Formula; Symmetry; Theory; Shortest Pt–Ge distance [angstrom]; Shortest Pt–Ga distance [angstrom]; Shortest Pt–Pt bond length [angstrom]
Pt7GaGe2; I4/mmm; DFT-r2SCAN; 2.51; 2.78; 2.78